Calculated properties

With r²SCAN + spin-orbit coupling, we obtain for free carriers (electrons) in Ag2HgGeS4 [No. 121] (remark: The undoped crystal's own electrons and holes change the coefficient by 10 μV/K or more up to 10¹⁸ per cm³ at 900 K, and the second set's often at heavier doping and lower temperature too. Those values hang on the gap, and on giving electrons and holes the same relaxation time. r2SCAN usually makes a gap too narrow. HSE06 gives these bands a gap of 1.22 eV) a highest power factor over relaxation time (300 K) of 1.3 ×10¹⁰ W/(m K² s), a highest power factor over relaxation time (600 K) of 3.7 ×10¹⁰ W/(m K² s) and a highest power factor over relaxation time (900 K) of 7.1 ×10¹⁰ W/(m K² s).
Calculations on Cr4OF11 [No. 1] with r²SCAN+U (remark: without LO-TO splitting) yield a highest zone-center phonon of 653 cm-1.
Calculations on ScAlTeO6 [P-31c] (at 300 K) with r²SCAN yield a lattice thermal conductivity of 13 W/(m K), an isotopically pure lattice thermal conductivity of 13 W/(m K), a lattice thermal conductivity in 100 nm grains of 8.1 W/(m K), a lattice thermal diffusivity of 4.9 mm²/s, an isochoric heat capacity of 2.66 MJ/(m³ K) and a heat capacity weighted anharmonic linewidth percent of frequency of 0.86.
With r²SCAN + spin-orbit coupling, we obtain for holes in defect chalcopyrite HgGa2Te4 [I-4] (remark: The undoped crystal's own electrons and holes change the coefficient by 10 μV/K or more up to 10¹⁸ per cm³ at 900 K, and the second set's often at heavier doping and lower temperature too. Those values hang on the gap, and on giving electrons and holes the same relaxation time. r2SCAN usually makes a gap too narrow. HSE06 gives these bands a gap of 1.25 eV) a Seebeck coefficient at 600 K (doping 1e+18 per cm³) of 515 μV/K, a Seebeck coefficient at 600 K (doping 1e+19 per cm³) of 327 μV/K, a Seebeck coefficient at 600 K (doping 1e+20 per cm³) of 181 μV/K and a Seebeck coefficient at 600 K (doping 1e+21 per cm³) of 73 μV/K.
With r²SCAN, we obtain for half-Heusler TaPtGa (evaluated at temperature T = 600 K) a lattice thermal conductivity of 14 W/(m K), an isotopically pure lattice thermal conductivity of 14 W/(m K), a lattice thermal conductivity in 100 nm grains of 8.7 W/(m K), a lattice thermal diffusivity of 6.2 mm²/s, an isochoric heat capacity of 2.25 MJ/(m³ K) and a heat capacity weighted anharmonic linewidth percent of frequency of 0.63.
Calculations on silicon ditelluride (SiTe2) [No. 14] (evaluated at temperature T = 300 K) with r²SCAN+rVV10 yield a frequency below which heat is carried (50%) of 28 cm-1 and a frequency below which heat is carried (90%) of 108 cm-1.
Calculations on LaMnTeO6 [No. 15] with r²SCAN+U yield a magnetic moment of 0.44 μB/atom.
With r²SCAN, we obtain for LuBiO4 [C2/c] (at 300 K) a cubic forces at classical thermal displacements percent of harmonic of 16, a four phonon percent of heat carrying phonons scattering of 7 and a tunnelling percent of conductivity of 10.
With r²SCAN+U, we obtain for CaMnSbO6 [No. 163] (evaluated at temperature T = 600 K) (remark: metallic, and in good metals electrons carry most of the heat; the lattice part leaves out scattering by electrons, so may be too high) a lattice thermal conductivity within one 100 nm grain (a) of 2.5 W/(m K), a lattice thermal conductivity within one 100 nm grain (b) of 2.5 W/(m K) and a lattice thermal conductivity within one 100 nm grain (c) of 1.1 W/(m K).
With HSE06 + spin-orbit coupling, we obtain for electrons in Bi2Ga4O9 [Pbam] a highest power factor over relaxation time (with a coefficient of at least 100 microvolt per K, 300 K) of 4.0 ×10¹⁰ W/(m K² s).
Calculations on LaRhAl4Si2 [P4/mmm] with r²SCAN yield a root mean square Fermi speed of 0.57 ×10⁶ m/s, a coupling weighted logarithmic mean phonon energy of 19 meV, a coupling weighted root mean square phonon energy of 26 meV, a lambda times mean square phonon energy of 300 meV², a phonon energy below which half of lambda lies of 19 meV and a highest phonon energy of 56 meV.
With r²SCAN, we obtain for Ba7Sc(BO3)6 [No. 148] a vibrational free energy (50 K) of 79 meV/atom, a vibrational free energy (100 K) of 76 meV/atom, a vibrational free energy (200 K) of 63 meV/atom, a vibrational free energy (298 K) of 43 meV/atom, a vibrational free energy (600 K) of -52 meV/atom and a vibrational free energy (1000 K) of -230 meV/atom.
With r²SCAN, we obtain for Ba6HfO8 [No. 225] a nearest neighbours (Hf–O) of 2.14 Å and a nearest neighbours (Ba–O) of 2.69 Å.
With r²SCAN+U, we obtain for MgFeSi2O6 [C2/c] a magnetic moment of 0.00 μB/atom.
With r²SCAN+rVV10, we obtain for barium monoxide (BaO) [No. 194] a rms displacement along one axis at 0 K (Ba) of 0.039 Å and a rms displacement along one axis at 0 K (O) of 0.070 Å.
With r²SCAN, we obtain for Ga7AlP8 [No. 216] a vibrational free energy (50 K) of 48 meV/atom, a vibrational free energy (100 K) of 46 meV/atom, a vibrational free energy (200 K) of 33 meV/atom, a vibrational free energy (298 K) of 12 meV/atom, a vibrational free energy (600 K) of -94 meV/atom and a vibrational free energy (1000 K) of -291 meV/atom.
With r²SCAN, we obtain for Ca2ZnO3 [No. 36] an electronic permittivity of 3.41, an ionic permittivity of 6.12, a refractive index of 1.85, a birefringence of 0.019, a reflectance below the gap of 0.088 and an electronic polarisability of 9.35 Å³ per formula unit.
With r²SCAN+U and HSE06, we obtain for Ba2MnNbO6 [No. 139] a strongest infrared line of 231 cm-1, a strongest infrared line's intensity of 5597 km/mol, a total infrared intensity of 14578 km/mol and a highest polar longitudinal frequency of 735 cm-1.
Calculations on positive charge carriers (holes) in ZnTa2N4 [No. 227] with HSE06 + spin-orbit coupling yield a Seebeck coefficient at 300 K (doping 1e+18 per cm³) of 470 μV/K, a Seebeck coefficient at 300 K (doping 1e+19 per cm³) of 277 μV/K, a Seebeck coefficient at 300 K (doping 1e+20 per cm³) of 123 μV/K and a Seebeck coefficient at 300 K (doping 1e+21 per cm³) of 70 μV/K.
Calculations on monoclinic barium orthotitanate with r²SCAN yield an isochoric specific heat at 298 K of 0.371 J/(g K).
Calculations on potassium manganese chloride (KMnCl3) [No. 127] with r²SCAN+U (remark: has imaginary modes) yield a most imaginary phonon frequency of -31 cm-1, a highest phonon frequency of 288 cm-1 and a highest longitudinal phonon frequency at gamma of 288 cm-1.
With r²SCAN + spin-orbit coupling, we obtain for FeP3 [P-1] (remark: The undoped crystal's own electrons and holes change the coefficient by 10 μV/K or more up to 10¹⁸ per cm³ at 600 K and up to 10¹⁹ at 900 K, and the second set's often at heavier doping and lower temperature too. Those values, of which some even have their sign reversed, hang on the gap, and on giving electrons and holes the same relaxation time. r2SCAN usually makes a gap too narrow) a undoped Seebeck coefficient (600 K) of -202 μV/K and a undoped Seebeck coefficient (900 K) of -123 μV/K.
Calculations on A-site-ordered perovskite HoCu3Fe4O12 [No. 204] with r²SCAN+U yield a highest phonon frequency of 644 cm-1, a mean phonon frequency of 361 cm-1, a Debye temperature of the mean phonon frequency of 693 K, a widest phonon gap of 21 cm-1, a zero point energy of 67.2 meV/atom and an isochoric specific heat at 298 K of 0.493 J/(g K).
Calculations on BeCdSn2As4 [No. 82] with r²SCAN+rVV10 yield a mean on site force constant (Be) of 104 N/m, a mean on site force constant (Cd) of 105 N/m, a mean on site force constant (Sn) of 167 N/m and a mean on site force constant (As) of 153 N/m.
With HSE06 + spin-orbit coupling, we obtain for electrons in BaCaAl4O8 [P-31m] a Seebeck coefficient at 900 K (doping 1e+18 per cm³) of -518 μV/K, a Seebeck coefficient at 900 K (doping 1e+19 per cm³) of -322 μV/K and a Seebeck coefficient at 900 K (doping 1e+20 per cm³) of -144 μV/K.
Calculations on Co3NiPt4 [No. 139] with PBEsol yield an electron phonon coupling lambda (carriers by spin, minority) of 0.46 and a transport electron phonon coupling (carriers by spin, minority) of 0.50.
Calculations on silver bismuth tungstate (AgBiW2O8) [No. 82] with r²SCAN yield a powder d of 4.07 pm/V, a largest d with pump and harmonic polarised alike of 5.56 pm/V and a Miller ratio of 0.063 pm/V.
Calculations on orthorhombic digallium triselenide [No. 44] with r²SCAN+rVV10 and r²SCAN yield a mean longitudinal polar phonon of 26 meV.
With r²SCAN, we obtain for D019 MoCo3 a rms displacement along one axis at 298 K (Mo) of 0.056 Å and a rms displacement along one axis at 298 K (Co) of 0.060 Å.
Calculations on PrCr2Si2C [No. 123] with r²SCAN yield a vibrational free energy (50 K) of 53 meV/atom, a vibrational free energy (100 K) of 51 meV/atom, a vibrational free energy (200 K) of 41 meV/atom, a vibrational free energy (298 K) of 22 meV/atom, a vibrational free energy (600 K) of -74 meV/atom and a vibrational free energy (1000 K) of -260 meV/atom.
With r²SCAN+rVV10, we obtain for Y2CBr2 [No. 166] a rms displacement along one axis at 298 K (Y) of 0.081 Å, a rms displacement along one axis at 298 K (C) of 0.089 Å and a rms displacement along one axis at 298 K (Br) of 0.098 Å.
With r²SCAN, we obtain for Ag2MgSnS4 [P-42m] a largest Pockels coefficient of 1.34 pm/V, a largest n3r of 20.0 pm/V and a largest n3r over the permittivity along the field of 2.34 pm/V.